Simulation summary

[r2SCAN+rVV10] Gd3MnI3 in P21/m: mean atoms-in-molecules (AIM) basin volume for Gd = 22.2 Å³, mean atoms-in-molecules (AIM) basin volume for Mn = 26.7 Å³, mean atoms-in-molecules (AIM) basin volume for I = 44.7 Å³
[r2SCAN+rVV10] NaSrPS4 in P21/m: mean atoms-in-molecules (AIM) basin volume for Na = 10.6 Å³, mean atoms-in-molecules (AIM) basin volume for Sr = 18.5 Å³, mean atoms-in-molecules (AIM) basin volume for P = 9.9 Å³, mean atoms-in-molecules (AIM) basin volume for S = 32.4 Å³
[r2SCAN] Ag5GaSn in C2/c: mean atoms-in-molecules (AIM) basin volume for Ag = 18.1 Å³, mean atoms-in-molecules (AIM) basin volume for Ga = 16.0 Å³, mean atoms-in-molecules (AIM) basin volume for Sn = 21.8 Å³
[r2SCAN] Ti5InGa4 in P4/mmm: mean atoms-in-molecules (AIM) basin volume for Ti = 12.3 Å³, mean atoms-in-molecules (AIM) basin volume for In = 22.7 Å³, mean atoms-in-molecules (AIM) basin volume for Ga = 19.3 Å³
[r2SCAN] Sc6P3Se2S in C2/m: mean atoms-in-molecules (AIM) basin volume for Sc = 10.8 Å³, mean atoms-in-molecules (AIM) basin volume for P = 27.1 Å³, mean atoms-in-molecules (AIM) basin volume for Se = 28.6 Å³, mean atoms-in-molecules (AIM) basin volume for S = 26.5 Å³
[r2SCAN] K2ClF6 in C2/m: mean atoms-in-molecules (AIM) basin volume for K = 18.6 Å³, mean atoms-in-molecules (AIM) basin volume for Cl = 10.4 Å³, mean atoms-in-molecules (AIM) basin volume for F = 14.5 Å³
[r2SCAN+rVV10] C3H3IO2 in Cmce: mean atoms-in-molecules (AIM) basin volume for C = 9.5 Å³, mean atoms-in-molecules (AIM) basin volume for H = 4.1 Å³, mean atoms-in-molecules (AIM) basin volume for O = 17.2 Å³, mean atoms-in-molecules (AIM) basin volume for I = 42.3 Å³
[r2SCAN] SrLaPd2Ge4 in Amm2: mean atoms-in-molecules (AIM) basin volume for Sr = 18.7 Å³, mean atoms-in-molecules (AIM) basin volume for La = 22.8 Å³, mean atoms-in-molecules (AIM) basin volume for Pd = 21.0 Å³, mean atoms-in-molecules (AIM) basin volume for Ge = 22.0 Å³
[r2SCAN+rVV10] SnBi in Fmmm: mean atoms-in-molecules (AIM) basin volume for Sn = 28.5 Å³, mean atoms-in-molecules (AIM) basin volume for Bi = 32.0 Å³
[r2SCAN+rVV10] SrBSe3 in P21/c: mean atoms-in-molecules (AIM) basin volume for Sr = 19.9 Å³, mean atoms-in-molecules (AIM) basin volume for B = 8.5 Å³, mean atoms-in-molecules (AIM) basin volume for Se = 32.5 Å³
[r2SCAN] MnNi2InN in P4/mmm: mean atoms-in-molecules (AIM) basin volume for Mn = 10.5 Å³, mean atoms-in-molecules (AIM) basin volume for Ni = 11.6 Å³, mean atoms-in-molecules (AIM) basin volume for In = 17.4 Å³, mean atoms-in-molecules (AIM) basin volume for N = 8.8 Å³
[r2SCAN] Gd6CrSi2S14 in P1: mean atoms-in-molecules (AIM) basin volume for Gd = 16.6 Å³, mean atoms-in-molecules (AIM) basin volume for Cr = 10.9 Å³, mean atoms-in-molecules (AIM) basin volume for Si = 5.3 Å³, mean atoms-in-molecules (AIM) basin volume for S = 26.2 Å³